rhombohedral CdBe3S3Se [R3m] / PBE+D3 / computed smallest direct gap: 0.936 eV